Simulation summary

4H-SiC in P63mc, Ni(Si) defect, 4H, Si(h) site, charge state -1, 3 unpaired electrons
functional: PBEsol (partly with r2SCAN force constants) + T-matrix
remark: not checked against measurements; the defect's scattering is probably a little low; a charged defect's resonance can depend on the cell's size; leaves out scattering by the defect's spin or reorientation; from a small supercell, whose images affect the defect strongly
f_res,min from the phonon scattering phase shifts, sharp or broad resonance: 5.7 THz